formula  system  theory  remark  Bader charge of the reacting Al atom at the transition state [e]  Bader charge of the reacting H atom at the transition state [e]
amorphous Al₂O₃ with 7.2×10¹⁴ OH/cm²  reaction iPrOH → OiPr* + H* (by O-H scission; iPrOH = isopropanol), 1.11 nm² surface unit cell  r²SCAN+rVV10  one patch of a glass that a learned potential made; the slab has a lower form  2.60  0.64